Computed values

[HSE03] TiAg3 [P63/mmc], -1% biaxial strain in the (0001) plane (remark: doubtful): volume = 18 Å³ per atom
[r²SCAN] GeS2 (germanium disulfide) [Fdd2], [001], [010] shear strain component = +1.5%: mean distance to the nearest neighbour = 2.226 Å, shortest distance from S to its first shell of neighbours = 2.222 Å, longest distance from S to its first shell of neighbours = 2.232 Å
[PBEsol] chalcopyrite magnesium germanium phosphide: shear modulus (Hill average) = 30.29 GPa, Young's modulus (Hill average) = 79.23 GPa, elastic constant C11 = 106.0 GPa, elastic constant C12 = 51.07 GPa, elastic constant C13 = 57.68 GPa
[LDA] CsRbK2ZnAs2 [R3m]: calculated smallest direct gap = 0.853 eV
[r2SCAN+D3(BJ)-ATM] ordered Cs0.25K0.25Rb0.5MgP [I4mm]: lowest optical phonon at the zone centre (negative if imaginary) = 65.96 cm⁻¹, mean electronic relative permittivity = 5.544, long-wavelength refractive index (mean over directions) = 2.354, birefringence (extraordinary less ordinary index) = -0.190
[rVV10] GeBi4Te7 [P-3m1], (0001) in-plane biaxial strain of -1% (remark: without LO-TO splitting): highest zone-center phonon = 142 cm⁻¹
[r2SCAN+D3(BJ)] ordered Hf0.5Ti0.5SeTe [P3m1]: formation energy = -1.2 eV per atom
[r2SCAN+rVV10] MgCoGe [P4/nmm], (001) in-plane biaxial strain of +0.75%: volume = 15 Å³ per atom
[TM] Cs6Te2SeS [P3], on the lattice of Fr6Te2SeS: calculated smallest direct gap = 1.882 eV
[PBEsol] AgCu4Al3 [P3m1]: lowest optical phonon at the zone centre (negative if imaginary) = 38.55 cm⁻¹, resistivity from phonons at 300 K (in the basal plane) = 13.28 μΩ cm, resistivity from phonons at 300 K (along c) = 7.794 μΩ cm, electron-phonon coupling constant λ = 0.318, electrons' mean free path at 300 K = 14.03 nm
[PET-OMat-S (machine-learned potential)] Ca2Rh3In [R-3m]: formation energy = -0.5 eV per atom
[SevenNet-l3i5 (machine-learned potential)] Pb3SnS4 [C2/m], (001) in-plane biaxial strain of -0.75% (remark: without LO-TO splitting): highest zone-center phonon = 236 cm⁻¹